First-principles data

Formula; Space group; Method; Onset of direct absorption at 1 per μm [eV]; Computed onset above band gap [eV]; Onset of direct absorption at 10 per μm [eV]; Direct absorption at 589 nm [per μm]; Efficiency of an ideal solar cell 0.5 μm thick by direct absorption [%]
UGeO₄; I4₁/a; r2SCAN+U shifted to the HSE06 gap; 3.07; 0.01; 3.51; 0.00; 3.5
AuTiF₆; P-1; r2SCAN+U+rVV10 shifted to the HSE06 gap; 3.10; 0.07; 3.10; 0.00; 1.8